amorphous InGaZnO4 of low density (5.24 g/cm³), Ga atom (bonded to 4 O at 1.84 to 1.88 Å), defect-free, quenched sample 8 | DFT (r2SCAN) (remark: such values missed their lab check; a learned potential made the glass) | ⁷¹Ga QCC (C_Q) 11.1 MHz | asymmetry parameter of the nuclear quadrupole interaction 0.49